{"compound": "Sn cluster with 2 atoms on a free-standing MoS₂ single layer containing V_S at one in 16 top S sites", "system": "most stable isomer lying flat on the surface", "method": "r2SCAN+rVV10", "remark": "the flat form isn't level", "shortest Sn-Sn bond length in the cluster [Å]": 2.83, "closest contact with a surface S atom [Å]": 2.61, "total Bader charge of the cluster [e]": 0.90, "net spin magnetisation of the cluster by Hirshfeld partitioning [μ_B]": 0.0, "binding energy of the cluster to the surface, relative to the free cluster in the same frozen geometry (positive if bound) [eV]": 3.71}
{"compound": "a 4-atom Sn cluster on monolayer MoTe2", "system": "lowest flat-lying form", "method": "r2SCAN+rVV10", "shortest Sn-Sn bond length in the cluster [Å]": 2.84, "closest contact with a surface Te atom [Å]": 3.17, "total Bader charge of the cluster [e]": 0.14, "net spin magnetisation of the cluster by Hirshfeld partitioning [μ_B]": 0.0, "binding energy of the cluster to the surface, relative to the free cluster in the same frozen geometry (positive if bound) [eV]": 1.05}
{"compound": "tin cluster (n = 6) on a bare GaAs(110) substrate", "system": "most stable isomer lying flat on the surface", "method": "r2SCAN+rVV10", "remark": "the flat form isn't level", "shortest Sn-Sn bond length in the cluster [Å]": 2.78, "closest contact with a surface As atom [Å]": 2.69, "total Bader charge of the cluster [e]": 1.04, "net spin magnetisation of the cluster by Hirshfeld partitioning [μ_B]": 0.0, "binding energy of the cluster to the surface, relative to the free cluster in the same frozen geometry (positive if bound) [eV]": 7.72}
{"compound": "1T-HfS₂-monolayer-supported Sn5 cluster", "system": "lowest-energy 3D or upright configuration", "method": "r2SCAN+rVV10", "shortest Sn-Sn bond length in the cluster [Å]": 2.82, "closest contact with a surface S atom [Å]": 2.90, "total Bader charge of the cluster [e]": 0.35, "net spin magnetisation of the cluster by Hirshfeld partitioning [μ_B]": 0.0, "binding energy of the cluster to the surface, relative to the free cluster in the same frozen geometry (positive if bound) [eV]": 0.78}
{"compound": "2-atom Sn cluster on the Rh(111) surface", "system": "most stable isomer lying flat on the surface", "method": "PBEsol", "shortest Sn-Sn bond length in the cluster [Å]": 3.28, "closest contact with a surface Rh atom [Å]": 2.63, "total Bader charge of the cluster [e]": 1.00, "net spin magnetisation of the cluster by Hirshfeld partitioning [μ_B]": 0.0, "binding energy of the cluster to the surface, relative to the free cluster in the same frozen geometry (positive if bound) [eV]": 7.91}
{"compound": "a 6-atom Sn cluster on Ag(111)", "system": "lowest heaped or upright form", "method": "r2SCAN+rVV10", "shortest Sn-Sn bond length in the cluster [Å]": 3.05, "closest contact with a surface Ag atom [Å]": 2.76, "total Bader charge of the cluster [e]": 0.67, "net spin magnetisation of the cluster by Hirshfeld partitioning [μ_B]": 0.0, "binding energy of the cluster to the surface, relative to the free cluster in the same frozen geometry (positive if bound) [eV]": 7.53}
{"compound": "tin cluster (n = 5) on a bare ZrN(100) substrate", "system": "lowest-energy 3D or upright configuration", "method": "r2SCAN+rVV10", "shortest Sn-Sn bond length in the cluster [Å]": 2.82, "closest contact with a surface N atom [Å]": 2.26, "total Bader charge of the cluster [e]": -1.09, "net spin magnetisation of the cluster by Hirshfeld partitioning [μ_B]": 0.0, "binding energy of the cluster to the surface, relative to the free cluster in the same frozen geometry (positive if bound) [eV]": 9.40}